With r2SCAN+rVV10, we obtain for CsKPt (space group P6_3/mmc) a net magnetization of 0.00 Bohr magnetons per atom.
Calculations on LuTcB2 (space group Pnma) with r²SCAN yield a density ρ of 10.14 g/cm³, a cohesive energy per atom of 6.43 eV per atom and a total density of states (TDOS) at EF of 0.097 per eV per atom.
With r²SCAN, we obtain for LiSr2IrH6 (space group Fm-3m) a mean atomic volume of 11.6 Å^3/atom.
With r2SCAN+rVV10 with independent particles and G0W0's gap, where absorption reaches 1 per μm, we obtain for Si2P4O3F2 (space group P2_1) (gap: G0W0, wavelength: 589, thickness: 500) a threshold energy hν for an absorption coefficient of 1 per micron of 2.08 eV.